Simulation summary

With DD-r2SCANH with spin-orbit coupling, we obtain for Rb2SnCl2F2 (Pnma) a computed band gap of 6.80 eV. With r2SCAN+rVV10, we obtain for orthorhombic ScAsTe₃ (No. 62) a density of 5.41 g/cm³, an energy above competing phases of 48 meV/atom and a cohesive energy of 3.63 eV/atom.